OH-terminated m-ZrO2(-111) (4.5 bridging OH nm⁻²), surface Zr atom (bonded to 8 O; 1.9 Å below the adsorbate-free surface's top heavy atom) beside intact adsorbed BCl3, adsorbed at an areal density of 0.75/nm² by PBEsol ΔSCF on r²SCAN+rVV10 geometries (remark: its lab check passed, but had no case like this; a bond of the surface opens; less sure for a transition metal in a compound) -> Zr 3d5/2 binding energy shift relative to the substrate peak 0.20 eV
α-Al2O3 (0001) (hydroxylated, bridging OH: 15.3 nm⁻²), Zr atom (in C7H11NZr; bonded to N and 5 C, and to 3 O of the surface) of the adsorbed product of the step O-H* + O-Zr(C5H5)(NMe2)2* → (O)2Zr(C5H5)(NMe2)* + HNMe2 (earlier: ZrCp(NMe2)3 binds at O-H and loses NMe2 as HNMe2), adsorbed at an areal density of 0.73/nm² by PBEsol ΔSCF on r²SCAN+rVV10 geometries (remark: not checked against measurements; the product may have lower forms; less sure for a transition metal in a compound) -> ΔEB(Zr 3d5/2) referenced to Zr bonded to 3 N and 5 C in gas-phase CpZr(NMe2)3 -0.04 eV